Calculated properties

PhSH adsorbed on bare Cu2O(111), undissociated, 0.81 molecules/nm² by r2SCAN+rVV10 (remark: not checked against measurements) → E_slab+ads − E_slab − E_ads,free -1.80 eV